r2SCAN run on Ga4ZnFeSc (P4/mmm, tetragonal) finished: RMS Fermi velocity v_F,rms = 3.78 10⁵ m/s
r2SCAN run on FeSi-type ZrSb finished: RMS Fermi velocity v_F,rms = 5.44 10⁵ m/s
r2SCAN run on Mn5C2 (C2/c, monoclinic) finished: RMS Fermi velocity v_F,rms = 2.16 10⁵ m/s, ω_p↑² − ω_p↓² (↑ majority spin, ↓ minority spin) = -0.6 eV²
r2SCAN run on Re2Nb (P-3m1, trigonal) finished: RMS Fermi velocity v_F,rms = 7.37 10⁵ m/s